First-principles data

LiCuTe (space group P4/nmm) was studied in r2SCAN+rVV10, where its net magnetic moment equals 0.00 μB per atom. Pt2 S6 Ti1 (space group P-3m1) was studied in r2SCAN+rVV10, where its net magnetic moment equals 0.00 μB per atom. Within r2SCAN+rVV10, Ag1 I1 (space group P6$_{3}$/mmc) is found to have a net magnetic moment of 0.00 μB per atom. tellurobismuthite (Bi$_{2}$Te$_{3}$) was studied in r2SCAN+rVV10, where its net magnetic moment equals 0.00 μB per atom. Within DFT-r2SCAN, Al7 Li1 N10 Si2 (space group Pca2$_{1}$) is found to have a net magnetic moment of 0.00 μB per atom. As3 Ba3 Cu1 Li2 (space group P-6m2) was studied in DFT-PBE, where its net magnetic moment equals 0.00 μB per atom. Within DFT-r2SCAN, Be2 Ga2 O5 (space group C222$_{1}$) is found to have a net magnetic moment of 0.00 μB per atom. CrSbO4 (space group I41md) was studied in r2SCAN+U, where its net magnetic moment equals 0.00 μB per atom. Cu4 S4 Si1 (space group P2$_{1}$/c) was studied in DFT-r2SCAN, where its net magnetic moment equals 0.00 μB per atom. Within r2SCAN+rVV10, Na5Li2P5O16 (space group C2/c) is found to have a net magnetic moment of 0.00 μB per atom. Within r2SCAN+rVV10, Cl2 Pd1 (space group C2/c) is found to have a net magnetic moment of 0.00 μB per atom. Within r2SCAN+rVV10, Hg1 Sn1 Te4 Tl2 (space group I-42m) is found to have a net magnetic moment of 0.00 μB per atom. Be1 O3 Ti1 (space group Cmcm) was studied in DFT-HSE06, where its net magnetic moment equals 0.00 μB per atom. Within r2SCAN+U, ε-FeO(OH) is found to have a net magnetic moment of 0.00 μB per atom. Within r2SCAN+rVV10, NbS2Cl2 (space group C2/m) is found to have a net magnetic moment of 0.00 μB per atom. TlInSe2 (space group Pmmn) was studied in r2SCAN+rVV10, where its net magnetic moment equals 0.00 μB per atom. Within DFT-r2SCAN, Cs2Te3 (space group Cmc21) is found to have a net magnetic moment of 0.00 μB per atom. Within DFT-r2SCAN, Al1 Ca1 Li1 N2 (space group P2$_{1}$/c) is found to have a net magnetic moment of 0.00 μB per atom. TiV4B4P3 (space group P-6m2) was studied in r2SCAN+rVV10, where its net magnetic moment equals 0.00 μB per atom. Li4 N2 Sr1 (space group Pmmm) was studied in DFT-r2SCAN, where its net magnetic moment equals 0.00 μB per atom. Within DFT-r2SCAN, Tl2Au2SiS4 (space group Ibam) is found to have a net magnetic moment of 0.00 μB per atom. Within r2SCAN+rVV10, SrNiGe2 (space group Cmcm) is found to have a net magnetic moment of 0.00 μB per atom. Within DFT-HSE06, Ba2 Hg1 O6 W1 (space group I4/m) is found to have a net magnetic moment of 0.00 μB per atom. Within DFT-r2SCAN, YbAuHg (space group P-62m) is found to have a net magnetic moment of 0.00 μB per atom.